Task: estimate the r2SCAN with spin-orbit coupling result for HgGeSe (P21/m).
Answer: signed inversion gap at the r2SCAN level (positive if normal, negative if inverted) 0.20 eV

Task: estimate the r2SCAN with spin-orbit coupling result for Lu2CI2 (R-3m).
Answer: signed inversion gap at the r2SCAN level (positive if normal, negative if inverted) 1.25 eV

Q: What does r2SCAN with spin-orbit coupling give for gallium(III) antimonide?
A: The signed inversion gap at the r2SCAN level (positive if normal, negative if inverted) is 0.30 eV.

Q: What does r2SCAN with spin-orbit coupling give for Sb3Te2Se (P-3m1)?
A: The signed inversion gap at the r2SCAN level (positive if normal, negative if inverted) is -0.38 eV.

Q: What does r2SCAN with spin-orbit coupling give for B1 zirconium(IV) carbide?
A: The signed inversion gap at the r2SCAN level (positive if normal, negative if inverted) is -1.69 eV.

Task: estimate the r2SCAN with spin-orbit coupling result for In2GeS (P-4m2).
Answer: signed inversion gap at the r2SCAN level (positive if normal, negative if inverted) 0.15 eV

Q: What does r2SCAN with spin-orbit coupling give for rhombohedral Bi2Se3 (R-3m)?
A: The signed inversion gap at the r2SCAN level (positive if normal, negative if inverted) is 0.05 eV.

Q: What does r2SCAN with spin-orbit coupling give for ThH2I2 (R-3m)?
A: The signed inversion gap at the r2SCAN level (positive if normal, negative if inverted) is 2.30 eV.